Computed values

* (001) slab in vacuum with 6 cation layers cleaved from bulk θ-Al2O3 (space group C2/m), indexed on a 11.8 × 2.9 × 5.6 Å cell, 2×1 cell, with 2 × (O replaced by 2 F) on each face per 34 Å² cell: r²SCAN+rVV10 (remark: not checked against measurements) mean bond length of F bound to 1 cation (at the surface) 1.63 Å, mean Bader charge of F bound to 1 cation (at the surface) -0.83 e, mean bond length of F bound to 2 cations (at the surface) 1.82 Å, mean Bader charge of F bound to 2 cations (at the surface) -0.87 e, mean bond length of O bound to 3 cations (at the surface) 1.79 Å, mean Bader charge of O bound to 3 cations (at the surface) -1.65 e
* a free-standing (111) film of 5 cation layers cut from polar orthorhombic (Pca21) Hf0.5Zr0.5O2, polar axis c, Hf and Zr in alternate planes, with 2 × (O replaced by 2 F) on each face per 45 Å² cell: r²SCAN+rVV10 (remark: not checked against measurements) mean bond length of F bound to 1 cation (at the polarization's negative face) 1.89 Å, mean Bader charge of F bound to 1 cation (at the polarization's negative face) -0.67 e, mean bond length of F bound to 2 cations (at the polarization's negative face) 2.12 Å, mean Bader charge of F bound to 2 cations (at the polarization's negative face) -0.75 e, mean bond length of O bound to 3 cations (at the polarization's negative face) 2.12 Å, mean Bader charge of O bound to 3 cations (at the polarization's negative face) -1.31 e
* free-standing (110)-cut membrane of rutile-structured SnO2 (P42/mnm) comprising 4 cationic layers, 2×1 cell, with 2 × (O replaced by 2 F) on each face per 43 Å² cell: r²SCAN+rVV10 (remark: not checked against measurements) mean bond length of F bound to 1 cation (at the surface) 1.90 Å, mean Bader charge of F bound to 1 cation (at the surface) -0.69 e, mean bond length of F bound to 2 cations (at the surface) 2.08 Å, mean Bader charge of F bound to 2 cations (at the surface) -0.72 e, mean bond length of O bound to 3 cations (at the surface) 2.07 Å, mean Bader charge of O bound to 3 cations (at the surface) -1.29 e
* free-standing (011) slab of polar orthorhombic (Pca21) ZrO2 with 8 cation layers, 1×2 slab, polar c axis, 1 added F⁻ at the positive face and as many F on O sites at the negative face per 76 Å² cell: r²SCAN+rVV10 (remark: not checked against measurements; it may have no barrier to the lower form; only metastable) mean bond length of F bound to 1 cation (at the polarization's positive face) 1.91 Å, mean Bader charge of F bound to 1 cation (at the polarization's positive face) -0.70 e, mean bond length of O bound to 2 cations (at the polarization's positive face) 2.01 Å, mean Bader charge of O bound to 2 cations (at the polarization's positive face) -1.24 e, mean bond length of O bound to 3 cations (at the polarization's positive face) 2.14 Å, mean Bader charge of O bound to 3 cations (at the polarization's positive face) -1.31 e